DFT results

[SCAN+rVV10] rhombohedral aluminum carbide: computed lowest direct band-gap energy E_dir = 2.313 eV
[DD-RSH-CAM] ZnInGaSe4 (I-4): computed lowest direct band-gap energy E_dir = 2.269 eV
[HISS] Cs₅AuBr₄ (No. 139): computed lowest direct band-gap energy E_dir = 3.286 eV
[r2SCAN] CuBC₄N₄ (copper(I) tetracyanoborate) (No. 215), +2.4% biaxial strain in the (111) plane, other dimensions held: computed lowest direct band-gap energy E_dir = 3.450 eV